calcium strontium titanium oxide (CaSrTi2O6) in P4mm, No. 99 by WC => computed minimum direct energy gap 2.385 eV
Ta-Mo compound Ta6Mo in C2/m, No. 12, uniaxial strain ∥ [010]: +3% by DFT (PBEsol) => computed E_gap 0.0 eV
RuFeTe2Se2 in P2/m, No. 10, ε_biax = +1% in the (100) plane by DFT (PBE) (remark: doubtful: the gap is so narrow that the bands may be crossed or inverted) => computed minimum direct energy gap 0.507 eV
Ti-Mo-Al compound TiMoAl6 in P4/mmm, No. 123, uniaxial strain ∥ [001]: +1% by DFT (PBE) => average Poisson strain -0.159 %